Simulation summary

HSE06 ΔSCF on r²SCAN+rVV10 geometries gives a Hf atom (in C4H12HfN2; bonded to 2 N, and to 3 O of the surface) of the adsorbed product of the step Hf(NMe2)3* → Hf(NMe2)2* + NMe2* (earlier: Hf(NMe2)4 dissociates at its bond to NMe2) on clean amorphous InGaZnO4 surface (surface coverage 0.86 nm⁻²) (remark: its lab check passed, but had no case like this; one small patch, and a learned potential made the glass; its calibration, in a metal, may not carry over; the product may have lower forms; less sure for a transition metal in a compound) an EB(Hf 4f7/2) (adsorbate-free surface E_vac = 0, calibrated to one experimental line) of 21.23 eV. HSE06 on r²SCAN geometries (VASP) predicts that oxygen substituting for silicon at a double Shockley-type stacking fault on (0001), (6,2) in Zhdanov notation, in SiC (silicon carbide) in P63mc (4H polytype, Zhdanov notation read towards the Si face, charge state 0) (remark: not checked against measurements) has a segregation energy at the site closest to the fault plane (relative to the bulk hexagonal site, negative if bound) of 0.003 eV and a segregation energy at the most stable site near the fault (relative to the bulk hexagonal site, negative if bound) of 0.003 eV. r2SCAN predicts that a Ga atom (bonded to 4 O; 3.38 Å from the defect) at interstitial H (charge +1; as a hydroxyl; nearest metals Ga at 2.3 Å, Ga at 2.3 Å, Ga at 2.5 Å, Ga at 3.3 Å and Ga at 3.3 Å) in Ga-Zn-O in the amorphous phase (Ga:Zn at. ratio 5:1) (remark: such values missed their lab check; a learned potential made the glass) has a ⁷¹Ga QCC (C_Q) of 18.9 MHz and an electric field gradient asymmetry parameter of 0.18. LAK on r²SCAN geometries gives an O atom (bonded to 2 Ga and 1 Zn; 2.91 Å from the defect) at an O vacancy (charge +2; the missing O was bonded to 2 Ga and 1 Zn; nearest metals Ga at 2.0 Å, Zn at 2.5 Å, Zn at 3.1 Å, Ga at 3.2 Å and Zn at 3.4 Å) in a-InGaZnO (In:Ga:Zn = 1:3:6) (remark: such values missed their lab check; a learned potential made the glass; includes a lasting rearrangement of the glass) a ¹⁷O C_Q of -3.75 MHz. r2SCAN gives a Ga atom (bonded to 4 O; 3.67 Å from the defect) at an O vacancy with one H 3.5 Å away (charge -1; as H on metal; the missing O was bonded to 1 Ga and 3 Zn; the metals nearest to the vacant site are Zn at 1.5 Å, Ga at 1.7 Å, Zn at 2.0 Å, In at 3.3 Å and Ga at 3.5 Å) in a-InGaZnO (In:Ga:Zn = 3:2:1) (remark: such values missed their lab check; a learned potential made the glass; metals trap two of the electrons, and in HSE06 such forms are almost never as stable as charge +1) a ⁷¹Ga QCC (C_Q) of 17.3 MHz and an electric field gradient asymmetry parameter of 0.51. optB86b-vdW on r²SCAN geometries predicts that chromium impurity atoms dissolved in WC (tungsten carbide) in P-6m2 (element-rich limits at μi = μi(pure element) or where a vacancy formation energy reaches zero, other compounds neglected) (remark: the same calculation in r2SCAN missed its lab check) has an activation energy for W-vacancy-mediated diffusion at equilibrium under W-rich conditions, referenced to the most stable site of 10.30 eV and a Q (V_W mechanism, equilibrium, C-rich, from the most stable site) of 9.81 eV. rev-vdW-DF2 predicts that the reaction Co(Me-amd)2* → Co(CH3NC(CH3)NCH2)(Me-amd)* + H* on Co/Si-terminated CoSi(100) precovered with 20.5 Co per nm² (1.56 nm² cell, Me-amd: N,N'-dimethylacetamidinate) (remark: this method missed its lab check on clean surfaces' barriers; the clean surface was searched harder than the layer; it binds differently on the clean surface) has a coverage-induced shift of the transition-state energy from its clean-surface value, both relative to the gas phase of -0.49 eV. HSE06 ΔSCF predicts that a Ge atom (bonded to 3 Ge at 2.48 to 2.50 Å; 0.0 Å from the defect's centre; 0.5 Å into the Ge from the interface) at a Ge dangling bond (backed by three Ge) (charge -1; 0.5 Å into the Ge from the interface) in a stack of Ge(111)–GeO2 interface (remark: atoms' shifts narrowly missed their lab check; one small model of the interface) has a ΔEB(Ge 2p) referenced to the mean EB inside the Ge without the defect of -1.17 eV. r2SCAN predicts that Mg at the Zr position (Mg_Zr) in baddeleyite (zirconia) (spin state with total moment 1 μB for defect charge +1 and 0 μB for defect charge 0) (remark: the same atoms are lower as another defect; the host also self-traps holes; such energies were too low in their lab check) has a vertical photoionization energy for hole emission from charge state +1 of 1.44 eV. HSE06 predicts that a Si dangling bond (backed by three Si, a centre of the Pb family) with added OH near the interface of SiO2/Si0.75Ge0.25(110) strained to Si (0.8 Å deep in Si0.75Ge0.25, measured from interface 2) (remark: one site in one model; shallow levels aren't counted; a lower structure may be missing) has a q (E_VBM ≤ EF ≤ E_CBM, Si0.75Ge0.25) of 0.00 e. DD-r²SCAN predicts that La on Zr's site next to Y on Zr's site in HfZrO4 in Pc (an ordered alloy, in its lowest form at each charge) (remark: the pair may not be bound; not checked against measurements) has a trace of the relaxation volume tensor for q = -2, EF at the VBM of 21.4 Å^3, a relaxation volume in charge state -2 with the Fermi level at the conduction band minimum of 17.1 Å^3, a biaxial strain coefficient of the formation energy ((001) plane, tensile strain positive) in charge state -2, Fermi energy at the valence-band maximum of -376 meV/% and a formation energy strain slope, uniaxial tension ∥ [100], q = -2, EF − E_VBM = 0 of -51 meV/%. r2SCAN gives nitrogen trapped by the vanadium vacancy in VSi2 (vanadium disilicide) in P6222 (N coordinated by 4 Si, vacancy formation energy included, N from NH3 releasing H2, removed V referenced to elemental V) (remark: not checked against measurements) a solution energy without ZPE correction of 5.32 eV and an E_sol (with ZPE) of 4.88 eV.